We ran r2SCAN on the F<sub>O</sub> defect (4-fold site) in hexagonal InAlO<sub>3</sub> (indium aluminum oxide) [P6<sub>3</sub>/mmc] (substitution level 1/18) and found that its lattice parameter along the a axis is 3.268 Å, its cell parameter along the c axis is 12.02 Å, its avg. dopant–NN distance is 1.947 Å and its volumetric strain based on volume per atom is 2.075 %.